First-principles data

r2SCAN on r2SCAN+rVV10 geometries predicts that an O atom (bonded to C, and to 3 Mo of the surface) of intact adsorbed hexafluoroacetylacetone (enol) on Mo(110)-(2×1)-O (θ = 1/2, 3-fold hollow sites) (surface coverage 0.89 nm⁻²) (remark: at best metastable, as a reacted form is lower) has a net Bader charge of the oxygen atom in the ground state of -1.22 e, a q_Bader(O) with the core hole (hole charge included) of -0.77 e and a Bader electrons gained by the adsorbate upon core-hole creation (overestimates the charge transfer) of 0.53. r2SCAN+rVV10 gives Ruddlesden-Popper Ba2HfO4 (stress-free, space group I4/mmm) (remark: not checked against measurements) an O character of the VBM of 0.92, a Ba character of the VBM of 0.05, a Ba-projected weight of the conduction band edge of 0.93 and an O-projected weight of the conduction band edge of 0.07. RPBE on r2SCAN geometries predicts that interstitial Rh in amorphous W₂C (largest interstitial voids as initial sites, relaxed, arithmetic mean over sites) (remark: not checked against measurements; a learned potential made the glass; the glass settled further at some sites) has a heat of solution relative to bulk Rh of 0.38 eV. HSE06 on r2SCAN geometries predicts that an O atom (of a hydroxyl; neighbours Ga at 1.92 Å (which has 4 O), Ga at 2.12 Å (5 O), Zn at 2.28 Å (5 O); H at 1.014 Å; 1.01 Å from the defect) at interstitial H (charge -1; as a hydroxyl; nearest metals Ga at 2.5 Å, Ga at 2.6 Å, Zn at 2.6 Å, In at 2.7 Å and Ga at 2.8 Å) in a-InGaZnO₄ (cooling rate 270 K/ps) (remark: such values missed their lab check; a learned potential made the glass; it may ionize in a larger cell; metals trap two of the electrons, and in HSE06 such forms are almost never as stable as charge +1; includes a lasting rearrangement of the glass; the sign means little, as η is near 1) has a nuclear quadrupole coupling constant C_Q of ¹⁷O of 4.03 MHz and an EFG asymmetry parameter η of 0.86. r2SCAN gives a Zn atom (bonded to 4 O; to 5 O without the defect; 2.26 Å from the defect) at an O vacancy holding one H (charge +1; as H on metal; the missing O was bonded to 1 Ga and 3 Zn; nearest metals Ga at 1.7 Å, Zn at 2.1 Å, Zn at 2.1 Å, Zn at 2.3 Å and Ga at 3.0 Å) in amorphous In-Ga-Zn oxide (In:Ga:Zn = 1:3:2) (remark: such values missed their lab check; a learned potential made the glass) an electric quadrupole interaction constant C_Q(⁶⁷Zn) of -35.8 MHz and an EFG asymmetry parameter η of 0.82. PBEsol + Boltzmann transport predicts that Ag₂Ge₂Sr [I4/mmm, #139] (remark: the same calculation in r2SCAN missed its lab check) has an electron-phonon resistivity at 373 K along [100] of 19.4 μΩ cm, a phonon-limited electrical resistivity along c at 373 K of 10.3 μΩ cm and a directionally averaged electron-phonon resistivity at 373 K of 15.0 μΩ cm. ωB97X-D3(BJ) gives gaseous Se(SiMe3) (name: (trimethylsilyl)selenium) a vibrational zero-point energy of 3.055 eV. LAK on r2SCAN geometries predicts that an O atom (bonded to 3 In at 2.09 to 2.15 Å) in amorphous oxide with a metal composition of In:Ga:Zn = 3:1:2 (pristine structure from quench run 6) (remark: such values missed their lab check; a learned potential made the glass) has a nuclear quadrupole coupling constant C_Q of ¹⁷O of 4.95 MHz.